DFT results

formula; symmetry; theory; result; measured
BaRu₂O₆; P-31m, no. 162; r2SCAN meta-GGA; "mass density 5.38 g/cc; formation energy ΔEcp relative to the most competing phases -34 meV per atom; atomisation energy per atom 5.19 eV atom⁻¹"; -
RuBe₂; Fd-3m, no. 227; r2SCAN meta-GGA; "mass density 6.94 g/cc; atomisation energy per atom 4.99 eV atom⁻¹; N(EF) 0.376 per eV per atom"; -
CuAu-type MgIn; -; r2SCAN meta-GGA; "mass density 5.09 g/cc; formation energy ΔEcp relative to the most competing phases -10 meV per atom; atomisation energy per atom 2.19 eV atom⁻¹; N(EF) 0.36 per eV per atom"; -
BiInSe₃; P2₁/m, no. 11; r2SCAN+rVV10; "mass density 6.67 g/cc; formation energy ΔEcp relative to the most competing phases 3 meV per atom; atomisation energy per atom 3.20 eV atom⁻¹"; -
ZrNb₃C₄; R-3m, no. 166; r2SCAN meta-GGA; "mass density 7.44 g/cc; formation energy ΔEcp relative to the most competing phases 9 meV per atom; atomisation energy per atom 7.67 eV atom⁻¹; N(EF) 0.34 per eV per atom"; -
Sr₃GaN₃; P6₃/m, no. 176; r2SCAN meta-GGA; "mass density 4.64 g/cc; formation energy ΔEcp relative to the most competing phases -30 meV per atom; atomisation energy per atom 4.03 eV atom⁻¹"; density = 4.616 g/cm³ (hexagonal, 235 K, calculated from X-ray cell)
Tl₂Cr₃Te₆; C2/m, no. 12; r2SCAN+rVV10; "mass density 6.74 g/cc; formation energy ΔEcp relative to the most competing phases 4 meV per atom; atomisation energy per atom 3.21 eV atom⁻¹; N(EF) 0.20 per eV per atom"; -
Sr₃PN; Pm-3m, no. 221; r2SCAN+rVV10; "mass density 4.02 g/cc; formation energy ΔEcp relative to the most competing phases 61 meV per atom; atomisation energy per atom 3.86 eV atom⁻¹"; -